Simulation summary

Pt8PdAl2 [P-1] / hybrid DFT (HSE06) / mean density of states in a window of roughly ±0.4 eV centred on EF: 0.503 states/eV per atom
Al2Mo5Ti [No. 166], neutral Al vacancy, supercell of 32 atoms / DFT (PBEsol) / mean density of states in a window of roughly ±0.4 eV centred on EF: 0.785 states/eV per atom
La2ScIr4Ga3 [C222], Pd substituting for Ir (site 3 of 3), 1 in 12 / DFT (r2SCAN) / mean density of states in a window of roughly ±0.4 eV centred on EF: 0.531 states/eV per atom
Al4AuCaGe2 [No. 166], Pb on the Al site (next to 1 Au and 3 Ge), on 1 of 16 sublattice sites / r²SCAN+SOC / mean density of states in a window of roughly ±0.4 eV centred on EF: 0.169 states/eV per atom
Ta2W5Mo [Pbam] / r²SCAN+SOC / mean density of states in a window of roughly ±0.4 eV centred on EF: 0.387 states/eV per atom
Mo3FeAl2C2 [Cm] / BEEF-vdW / mean density of states in a window of roughly ±0.4 eV centred on EF: 0.605 states/eV per atom
Ba2As [Fm-3m], neutral Ba vacancy, 24-atom cell / HISS / mean density of states in a window of roughly ±0.4 eV centred on EF: 0.528 states/eV per atom
In4Pd2Sc3 [No. 174], neutral Pd-on-Sc antisite defect, supercell of 27 atoms / mBEEF / mean density of states in a window of roughly ±0.4 eV centred on EF: 0.444 states/eV per atom
Mo3Ta5 [No. 123], neutral Mo-on-Ta antisite defect (site 3 of 3), supercell of 32 atoms / DFT-LDA / mean density of states in a window of roughly ±0.4 eV centred on EF: 0.868 states/eV per atom
PdPtLa2P2 [No. 187] / SOGGA / mean density of states in a window of roughly ±0.4 eV centred on EF: 0.404 states/eV per atom
Y2SbTe [No. 166], neutral O interstitial defect, supercell of 28 atoms / MS-B86bl / mean density of states in a window of roughly ±0.4 eV centred on EF: 0.326 states/eV per atom
Sr2Zn6Ga3 [P-62m] / hybrid DFT (HSE06) / mean density of states in a window of roughly ±0.4 eV centred on EF: 0.348 states/eV per atom
Nb3Br8, neutral Br vacancy (site 3 of 4) in a sheet, 33-atom cell / DFT (r2SCAN) / mean density of states in a window of roughly ±0.4 eV centred on EF: 0.265 states/eV per atom
TiNi2Al [Fm-3m], Pb substituting for Al, 1 in 8 / DFT (PBEsol) / mean density of states in a window of roughly ±0.4 eV centred on EF: 0.755 states/eV per atom
NiSeS [No. 198] / MS-B86bl / mean density of states in a window of roughly ±0.4 eV centred on EF: 0.687 states/eV per atom
L12 Ni3Pt [No. 221], Bi on the Ni site, on 1 of 24 sublattice sites / DFT (PBEsol) / mean density of states in a window of roughly ±0.4 eV centred on EF: 1.517 states/eV per atom / spin polarisation in the vicinity of the Fermi level: -46.92 % / maximum spin magnetic moment on a single atom: 0.704 μB
GaZnMg6 [No. 139], Li on the Ga site, on 1 of 5 sublattice sites / optB88-vdW / mean density of states in a window of roughly ±0.4 eV centred on EF: 0.357 states/eV per atom
SnInAu4Sb2 [No. 69] / WC / mean density of states in a window of roughly ±0.4 eV centred on EF: 0.435 states/eV per atom
PtZr2HfTe8 [No. 156], neutral Te vacancy (site 3 of 8), supercell of 36 atoms / optB88-vdW / mean density of states in a window of roughly ±0.4 eV centred on EF: 0.402 states/eV per atom
TaSe2 [No. 187], Pd on the Ta site (site 1 of 3), on 1 of 16 sublattice sites / DFT (r2SCAN) (remark: doubtful: the cells may differ in a second way, such as a distortion that only some of them made, so their differences needn't come from the stated change) / mean density of states in a window of roughly ±0.4 eV centred on EF: 0.494 states/eV per atom
rhombohedral Sb [No. 166], substitutional Au, x_Au = 6.25% / r²SCAN+SOC / mean density of states in a window of roughly ±0.4 eV centred on EF: 0.377 states/eV per atom
Sn2Sc6O [No. 225], neutral Sn vacancy, supercell of 36 atoms / SOGGA / mean density of states in a window of roughly ±0.4 eV centred on EF: 1.144 states/eV per atom
W7Ti [No. 229], neutral W vacancy (next to 8 W), supercell of 32 atoms / DFT (PBEsol) / mean density of states in a window of roughly ±0.4 eV centred on EF: 0.594 states/eV per atom
trigonal BaSi2 [P-3m1] / DFT (PBEsol) / mean density of states in a window of roughly ±0.4 eV centred on EF: 0.370 states/eV per atom